Cs2AlF5 (P4/mmm), Ga atom occupying an Al lattice site (Ga_{Al}), on 1 of 4 sublattice sites by MACE-MPA-0 (machine-learned potential) → substitution energy E_sub 3.32 eV
Fe2NiPt4In (Fmmm) by r²SCAN → mean Ni–neighbor distance (12 nearest neighbors) 2.748 angstrom
GeSi5C6 (Cm), Al atom occupying a Si lattice site (Al_{Si}) (site 4 of 5), dopant: Al, 4% by LDA → mean density of states in a window of roughly ±0.4 eV centred on EF 0.070 states/eV per atom
VCrPd14 (P4/mmm), neutral vacancy on the Pd sublattice (v_{Pd}) (site 2 of 5), 32-atom simulation cell by r²SCAN → mean outward displacement of first-shell atoms from the defect site -0.031 angstrom, maximum host-atom displacement Δr_max 0.035 angstrom
Ti5MoZn4(110) slab (P4/mmm), 8.9 Å thin film by SevenNet-l3i5 (machine-learned potential) → γ_surf 1.37 J/m^2
LaIr2PdAl4 (R-3m), (10-10) surface, 3.7 Å film by r²SCAN → γ_surf 1.67 J/m^2
Ga2GeBi(110) slab (I-42d), 10.6 Å thin film by HSE06 → calculated band gap 0.00 eV
Y2CrMoCSi2(010) slab (Cm), 3.7 Å thin film by PBEsol → electron work function 3.71 eV
ScNiZnAl (Imm2) by PBEsol → elastic-constant Debye temperature TD 410.8 K
Ni4Cu3In3 (P-3m1), Zn atom occupying a Cu lattice site (Zn_{Cu}) (6-fold site), on 1 of 9 sublattice sites by BLYP (remark: doubtful: it includes the strain energy of another functional's geometry) → substitution energy E_sub -0.69 eV
InAl2N3(010) slab (Cc), 9.7 Å thin film by HSE06 → E_vac − E_CBM 3.27 eV
Nb2CSe2, Si substituting for C in a sheet, 1 in 9 by r²SCAN (remark: doubtful) → electron work function 5.21 eV
RuPt2Ni2Al5 (P4mm), neutral Ni vacancy (14-fold site), 40-atom cell, from the pure elements by r2SCAN+rVV10 → ΔEf 1.36 eV
wurtzite-derived ZnSiN2, Mn atom occupying a Si lattice site (Mn_{Si}), on 1 of 8 sublattice sites by HSE06 → substitution energy E_sub 4.53 eV
Ir2BiSbSe2 (P21) by HSEsol → optical transition energy (median) 3.714 eV
In5AlN4P2 (P3m1) by PET-OMAD-S (machine-learned potential) → elastic stiffness constant C44 29.47 GPa, ν (Hill average) 0.354, empirical Vickers hardness estimate 4.982 GPa